SOGGA run on NbO (#166), in the VO lattice finished: density of states within about 0.2 eV of the Fermi energy = 0.352 states/eV per atom, mean carrier speed at the Fermi energy = 9.280 10⁵ m/s
GGA-PBEsol run on Fe2LaC2 (#139) finished: K_0 = 170 GPa